{"compound": "Ta3Sb", "space_group": "Pm-3n", "method": "SevenNet-l3i5 (machine-learned potential)", "enthalpy of formation [eV atom⁻¹]": -0.11}
{"compound": "Y2Ge2O7", "space_group": "C2/m", "method": "LDA", "remark": "doubtful: it includes the strain energy of another functional's geometry", "enthalpy of formation [eV atom⁻¹]": -2.94}
{"compound": "Li2ClF", "space_group": "P4/mmm", "method": "SevenNet-0 (machine-learned potential)", "enthalpy of formation [eV atom⁻¹]": -2.25}
{"compound": "SnC2Si5", "space_group": "Amm2", "method": "GGA-PBE", "enthalpy of formation [eV atom⁻¹]": 0.38}
{"compound": "Ta2W3Mo", "space_group": "Cmm2", "method": "PET-OMat-S (machine-learned potential)", "enthalpy of formation [eV atom⁻¹]": -0.04}
{"compound": "CsRbLiInCl6", "space_group": "R3m", "method": "vdW-DF", "enthalpy of formation [eV atom⁻¹]": -2.01}
{"compound": "LaPtGe", "space_group": "I41md", "method": "PET-OMat-S (machine-learned potential)", "enthalpy of formation [eV atom⁻¹]": -1.09}
{"compound": "SbAs3", "space_group": "R3m", "method": "PET-OMat-S (machine-learned potential)", "enthalpy of formation [eV atom⁻¹]": 0.01}